First-principles data

Q: What does TASK on r2SCAN geometries give for Zn2SnO4 (P4122) with substitutional Hf_Zn on 3.12% of Zn sites, 7.7×10²⁰ /cm³ (periodic supercell, dopant charge state q = 0, site next to 6 O, undoped r2SCAN cell parameters, SOC not included) (remark: not checked against measurements)?
A: The band velocity relative to the undoped band's (corrected for the array's band folding, at the Fermi surface) is 0.99, the spectral weight kept by the unfolded band (at the Fermi surface) is 98 %, the share of the band on Hf (at the Fermi surface) is 0.6 % and the share of the band on the replaced atom before doping (at the Fermi surface) is 0.5 %.

Q: What does DFT (r2SCAN) give for Al substituting for Zn (Al_Zn) in wurtzite zinc oxide (charge +1, C3v symmetry, local vibrational mode: the 4th highest of 5, 2-fold degenerate, in a phonon gap) (remark: its lab check passed, but had no case like this)?
A: The harmonic wavenumber is 306 cm-1.

Task: estimate the hybrid DFT (HSE06) result for Ru on Ga's site in wurtzite GaN in P63mc (charge 0, spin 1/2, about Cs symmetry, nucleus: Ga with 4 N at 1.94 to 1.95 Å, 3.24 Å from the atom with the most spin, mean of 2 alike) (remark: the isotropic part lacks core polarization).
Answer: principal ⁶⁹Ga hyperfine value (smallest in size) 53.6 MHz, principal ⁶⁹Ga hyperfine value (middle in size) 54.8 MHz and principal ⁶⁹Ga hyperfine value (largest in size) 61.0 MHz

Task: estimate the DFT (r2SCAN) result for an O atom (bonded to 2 Ga and 1 Zn; 3.36 Å from the defect) at interstitial H (charge -1; as a hydroxyl; nearest metals Ga at 2.4 Å, Ga at 2.6 Å, Ga at 2.7 Å, Zn at 3.0 Å and Ga at 3.2 Å) in amorphous ternary oxide containing gallium and zinc in a mole ratio of 5 to 1 (remark: such values missed their lab check; a learned potential made the glass; metals trap two of the electrons; the sign means little, as η is near 1).
Answer: quadrupole coupling C_Q of ¹⁷O -4.11 MHz and field-gradient asymmetry η 0.96

Task: estimate the PBE0-D3(BJ)//ωB97X-D3(BJ) result for the gas-phase ion-pair formation e⁻ + AlMe2(iPr-amd) → AlMe2⁺ + iPr-amd⁻ + e⁻ (iPr-amd: N,N'-diisopropylacetamidinato) (remark: not checked against measurements).
Answer: thermochemical threshold energy at 0 K 9.49 eV

Task: estimate the rev-vdW-DF2 result for the band of the antisymmetric Hf-Cl stretch of Cl bonded to Hf (one mode per cell) at the reacting site after the step HfCl4 → HfCl3* + Cl* on bare cobalt (0001) substrate (A_cell = 0.8 nm²) (remark: such values missed their lab check in r2SCAN+rVV10; the product may have lower forms).
Answer: harmonic wavenumber 337 cm-1

Task: estimate the ωB97X-D3(BJ) result for the gas-phase conversion of MoBr4 to Mo(HCOO)Br3 via protonolysis by HCOOH with release of HBr.
Answer: activation entropy at 298 K and 1 bar (from separated reactants, triplet path) -152.0 J/(mol K) and zero-point contribution to the activation enthalpy (from separated reactants, triplet path) -8.2 kJ/mol

Task: estimate the DFT (r2SCAN) result for a Ga atom (with a share of the trapped electrons; neighbours O at 1.86, 1.90 and 1.91 Å; nearest metal In at 2.70 Å; 1.71 Å from the defect) at an O vacancy with one H 2.9 Å away (charge -1; as H on metal; the missing O was bonded to 2 In, 1 Ga and 1 Zn; the metals nearest to the vacant site are In at 1.4 Å, Ga at 1.7 Å, In at 2.5 Å, Zn at 2.5 Å and In at 3.6 Å) in amorphous In-Ga-Zn oxide (In:Ga:Zn = 3:1:1) (remark: a learned potential made the glass; metals trap two of the electrons, and in HSE06 such forms are almost never as stable as charge +1).
Answer: gain of s electrons in the atom's sphere (relative to the same atom without the defect) 0.07

Q: What does r2SCAN+rVV10 give for a single Au adatom on hydroxylated α-Al2O3(0001), with 15.3 bridging OH per nm²?
A: The distance to the nearest H atom (at the easiest hop's saddle) is 2.50 Å, the height above the clean surface's outermost atom (at the easiest hop's saddle) is 1.42 Å, the Bader charge (at the easiest hop's saddle) is -0.08 e and the magnitude of its Hirshfeld spin moment (at the easiest hop's saddle) is 0.81 μB.

Q: What does RPBE//r2SCAN+rVV10 give for the removal of one surface atom as Ti(g) on restructured C54 TiSi2(001) with 23.0 O nm⁻² adsorbed on the initially bare surface (A = 1.57 nm² per surface cell) (remark: not checked against measurements; a rebuilt layer, which a real surface needn't reach; an upper bound)?
A: The removal energy (at the easiest site found, with any ligands taken from the surface) is 7.03 eV.

Q: What does LDA on r2SCAN+rVV10 geometries give for a polar o-phase (Pca21) HfO2 (111) film with 6 layers of metal ions and vacuum on both sides (polarized along c, with OH⁻ and H⁺ bound to the positive and negative surfaces respectively, each at a coverage of 1 per 45 Å²) (remark: not checked against measurements)?
A: The surface energy (mean of both faces, relative to the crystal and free H2O at 0 K) is 1.17 J/m2, the energy relative to the bulk monoclinic (P21/c) phase and free H2O at 0 K is 322.3 meV per cation, the energy of the crystal that it was cut from relative to the bulk monoclinic (P21/c) phase is 48.6 meV per cation and the energy change from the bare film (per pair of charges put on the faces, taking up H2O, negative if favorable) is -3.014 eV.

Q: What does hybrid DFT (HSE06) give for C on Ga's site with added H near the interface of Al2O3 on cation-terminated In0.5Ga0.5As(001) (2.9 Å beneath interface 1 in In0.5Ga0.5As, upper cation-terminated (001) In0.5Ga0.5As–Al2O3 interface) (remark: one site in one model; the defect moves or rebonds away from this site)?
A: The net spin moment (charge state +2) is 0.00 μB.

Q: What does transition-state theory with Eckart tunneling on PW6B95-D3(BJ)//ωB97X-D3(BJ) give for the gas-phase conversion of SiF3NH2 to SiF2(NH2)2 via protonolysis by NH3 with release of HF (remark: the same calculation in ωB97M-V missed its lab check on rates)?
A: The log10 of the rate constant in cm³ molecule⁻¹ s⁻¹ (100 °C, high-pressure limit) is -26.8, the log10 of the rate constant in cm³ molecule⁻¹ s⁻¹ (200 °C, high-pressure limit) is -24.1, the log10 of the rate constant in cm³ molecule⁻¹ s⁻¹ (300 °C, high-pressure limit) is -22.3 and the log10 of the rate constant in cm³ molecule⁻¹ s⁻¹ (400 °C, high-pressure limit) is -21.0.

Q: What does HISS give for a Ge dangling bond (backed by three Si) with added F near the interface of SiO2 on relaxed Si0.75Ge0.25(001) (depth in Si0.75Ge0.25 = 0.6 Å, relative to interface 2) (remark: one site in one model; the site was built around H, so may be tight; a lower structure may be missing; not checked against measurements)?
A: The passivation reaction energy (negative if exothermic) exchanging atoms with F2 molecules (Fermi level at mid-gap of Si0.75Ge0.25) is -4.19 eV and the passivation reaction energy (negative if exothermic) from HF, releasing 1/2 H2 (Fermi level at mid-gap of Si0.75Ge0.25) is -1.15 eV.

Q: What does r2SCAN with HSE06 band edges give for Ge substituting for Pb (Ge_Pb) in antiferroelectric PZO (at Wyckoff position 4g with 4 O neighbours, mean distance 2.50 Å, under its most favourable growth conditions, chemical potentials of -0.8 eV (Ge) and 0 eV (Pb) relative to their elemental phases) (remark: not checked against measurements)?
A: The formation energy with Fermi level at valence band top (charge +2) is -1.97 eV, the formation energy with Fermi level at valence band top (charge +1) is 0.21 eV, the formation energy with Fermi level at valence band top (charge 0) is 1.29 eV, the formation energy with Fermi level at valence band top (charge -1) is 5.45 eV, the formation energy with Fermi level at valence band top (charge -2) is 8.75 eV and the formation energy with Fermi level in mid gap is 1.29 eV.

Task: estimate the hybrid DFT (HSE06) result for the Y–Zr complex (Y_Al–Zr_Al) in wurtzite aluminum nitride (charge 0, spin 1/2, about Cs symmetry, nucleus: N with 2 Al at 1.82 Å, 1 Zr at 2.14 Å and 1 Y at 2.17 Å, 2.14 Å from the atom with the most spin).
Answer: net p spin on the atom (in its PAW sphere) 0.009 electrons

Task: estimate the RPBE on r2SCAN geometries result for Sn migration by the vacancy mechanism in W2C in P-31m (on W's site, paired with a vacancy of W) (remark: not checked against measurements; the host rearranges differently round the pair and the lone vacancy).
Answer: solute-vacancy binding energy (positive if they attract) 1.38 eV

Q: What does DFT (PBEsol) give for polar Pca2₁ ZrO2 containing La on 6.25% of cation sites together with compensating O-site vacancies on 1.56% of O sites (film constrained in plane to the (001) net of the polar phase, biaxially strained by -2%, own lowest-energy orientation, alloy modeled by one Zr30La2O63 SQS) (remark: not checked against measurements)?
A: The shortest edge of the pseudocubic cell is 4.975 Å, the middle edge of the pseudocubic cell is 5.179 Å and the longest edge of the pseudocubic cell is 5.307 Å.

Task: estimate the r2SCAN+rVV10 on r2SCAN geometries result for an interstitial Ir atom in sp²-bonded a-BN (mean of per-cell minimum-energy sites) (remark: not checked against measurements; the glass is a bond-switching model; the guest binds to a flaw of the glass in some cells).
Answer: transition level above valence band (+1/0) 0.60 eV and transition level above valence band (0/-1) 1.20 eV

Task: estimate the PBEsol on HSE06 geometries result for Ti on Si's site next to interstitial H in 4H-SiC in P63mc (4H polytype, charge 0, spin 1/2, on the quasi-cubic site of Si, about Cs symmetry, nucleus: Ti with 1 H at 1.78 Å and 5 C at 1.98 to 2.55 Å, part of the defect and with the most spin) (remark: transition-metal guests' couplings missed their lab check; this charge is never the stable one; the orbital term is left out, and may be large).
Answer: axial ⁴⁷Ti hyperfine coupling b (A∥ = a + 2b) 9.78 MHz

Task: estimate the ωB97M-V/SMD//B3LYP-D4 result for Si–N bond cleavage by aqueous OH⁻ in the silicon nitride cluster model SiF3-NHSiF3 (associative pathway, 3 additional explicit waters, etchant concentration 1 mol/L) (remark: this method missed its lab check; the change with temperature is unreliable; ωB97M-V's Si-N barriers are far below those from measured etch rates).
Answer: Gibbs energy barrier at 80 °C (largest rise from the reactants or any minimum reached first) 87.2 kJ/mol and log10 of the Eyring rate per bond in s⁻¹ (80 °C, 1 mol/L of etchant) 0.0

Q: What does HISS give for Se substituting for O (Se_O) in m-zirconium dioxide (O site with 3 Zr ligands, mean bond length 2.09 Å, net spin moment 1 μB when the charge is +1 and 0 μB when it is 0) (remark: it has rearranged away from the named sites; one charge is never the lowest (negative U); such values missed their lab check)?
A: The emission width at 0 K (electron capture at charge +1) is 0.57 eV.

Q: What does LAK on r2SCAN geometries give for a Zn atom (bonded to 4 O at 1.91 to 2.17 Å) in amorphous In-Ga-Zn oxide (In:Ga:Zn = 2:1:3) (defect-free, quenched sample 5) (remark: such values missed their lab check; a learned potential made the glass)?
A: The quadrupole coupling C_Q of ⁶⁷Zn is -28.0 MHz.

Q: What does rev-vdW-DF2 give for PtF6 adsorbed on Si-terminated PtSi(011) (axes b < a < c) precovered with 3.8 N(CH3)2 per nm² (1.58 nm² cell) (remark: includes a transfer of charge that depends on the cell, and is probably overstated; an adsorbed state may be short-lived; only a state on top of the layer, and a chemisorbed one may have been missed)?
A: The longest Pt-F bond length within the adsorbate is 1.97 Å.